Simulation summary

hexagonal Mo3 Ni1 Ru2 (space group P-6m2), neutral missing Ru atom, supercell size: 54 atoms, reference: pure elements by SevenNet-0 (machine-learned potential) => energy of formation 2.3 eV
trigonal ordered Hf0.5Zr1.5N (space group P-3m1), neutral missing N atom (next to 6 Zr), supercell size: 36 atoms, reference: pure elements by HSE (remark: doubtful: it includes the strain energy of another functional's geometry) => energy of formation 3.9 eV
rhombohedral ordered AlP0.25Sb0.75 (space group R3m), neutral missing Sb atom (site 1 of 3), supercell size: 32 atoms, reference: pure elements by PET-OMat-S (machine-learned potential) => energy of formation 3.1 eV
monoclinic Al3 Ga4 In1 N8 (space group Cm), neutral Al-on-Ga antisite (site 4 of 4), supercell size: 32 atoms, reference: pure elements by SevenNet-l3i5 (machine-learned potential) => energy of formation -1.9 eV
Ge7C (space group Imm2), neutral Ge vacancy (site 5 of 7), 32-atom cell, C-rich by GGA-PBEsol => energy of formation 2.4 eV
orthorhombic ordered WS1.5Se0.5 (space group Imm2), neutral Se-on-W antisite (next to 4 S and 2 Se), supercell size: 24 atoms, reference: pure elements by rev-vdW-DF2 (remark: doubtful: it includes the strain energy of another functional's geometry) => energy of formation 6.2 eV
tetragonal I3 O1 W1 (space group P4_2/mnm), neutral O interstitial, supercell size: 40 atoms, reference: pure elements by rVV10 => energy of formation -1.5 eV
monoclinic Cd2 O8 Si2 Sn1 (space group C2/m), neutral Sn interstitial, supercell size: 26 atoms, reference: pure elements by GGA-PBEsol (remark: doubtful: two programs disagree under PBEsol) => energy of formation -0.2 eV
rhombohedral Ir3 O8 Ru1 (space group R-3), neutral Ru-on-Ir antisite, supercell size: 24 atoms, reference: pure elements by vdW-DF2 (remark: doubtful: it includes the strain energy of another functional's geometry) => energy of formation -1.0 eV
tetragonal Co1 Cu1 Ti2 (space group P4mm), neutral missing Ti atom (site 3 of 6), supercell size: 48 atoms, reference: pure elements by GAM (remark: doubtful: it includes the strain energy of another functional's geometry) => energy of formation 4.1 eV
orthorhombic Ge11 Sn1 (space group C222), neutral missing Ge atom (site 2 of 5), supercell size: 24 atoms, chemical potential limit: Sn-rich by LDA => energy of formation 2.5 eV
NaAlP2S6 (space group Fdd2), neutral S vacancy (site 1 of 3), 40-atom cell, from the pure elements by GGA-PBEsol => energy of formation 1.1 eV
orthorhombic Ca3 Mn1 N3 (space group Cmcm), neutral missing N atom (6-fold site), supercell size: 56 atoms, reference: pure elements by MACE-MPA-0 (machine-learned potential) => energy of formation 3.0 eV
orthorhombic Cr2 Ga1 S8 Ti2 (space group Imm2), neutral missing Ti atom, supercell size: 26 atoms, reference: pure elements by SCAN+rVV10 (remark: doubtful: it includes the strain energy of another functional's geometry) => energy of formation 6.0 eV
monoclinic Co4 Fe6 Ni1 Pd1 (space group P2/m), neutral N interstitial defect, supercell size: 24 atoms, reference: pure elements by r²SCAN (remark: doubtful: it includes the strain energy of another functional's geometry) => energy of formation 1.0 eV
tetragonal ordered Sn0.125Ge0.875 (space group P-4m2), neutral missing Sn atom, supercell size: 32 atoms, chemical potential limit: Ge-rich by SG4 (remark: doubtful: it includes the strain energy of another functional's geometry) => energy of formation 2.2 eV